Simulation summary

HfNi4As2 (P4_2/mnm), compare: elements
functional: LDA
volume in the local-density approximation: 12.49 Å3/atom
E_form calculated within the LDA: -0.574 eV atom⁻¹
largest magnetic moment on any atom from DFT-LDA: 0.00 Bohr magnetons